First-principles data

trigonal S3SeSn2 (P3m1, No. 156) was studied in PBE+D3(BJ) (remark: doubtful), where its static dielectric constant κ equals 16.5.
Within GGA-PBE, rhombohedral strontium titanate (SrTiO3) (R3m, No. 160) (+1.5% isotropic strain within the (11-20) plane) (remark: doubtful: the cells may differ in a second way, such as a distortion that only some of them made, so their differences needn't come from the stated change) is found to have a static dielectric constant κ of 83.0. Experiment gives unstrained SrTiO3 (cubic, Pm-3m) a static permittivity of 310.
rhombohedral C2HfSi (R3m, No. 160) (ε_[1-100] = +0.5%, uniaxial) was studied in GGA-PBE, where its static dielectric constant κ equals 16.7.
monoclinic As3B4Sb (Cm, No. 8) (-2% isotropic strain within the (001) plane) was studied in GGA-PBEsol (remark: doubtful), where its static dielectric constant κ equals 10.5.
Within GGA-PBE, trigonal Al2GaN3 (P3m1, No. 156) is found to have a static dielectric constant κ of 9.3.
Within GGA-PBEsol, hexagonal barium sulfide (BaS) (P63/mmc, No. 194) (starting from the NiAs-type structure) is found to have a static dielectric constant κ of 15.5. When BaS (Fm-3m) is measured, the static permittivity is 11.3.
Within r²SCAN, rhombohedral potassium lutetium sulfide (KLuS2) (R-3m, No. 166) (+3% isotropic strain within the (10-10) plane) is found to have a static dielectric constant κ of 11.9.
C5Si (P3m1) (-0.75% biaxial strain in the (0001) plane) was studied in GGA-PBEsol, where its static dielectric constant κ equals 8.0.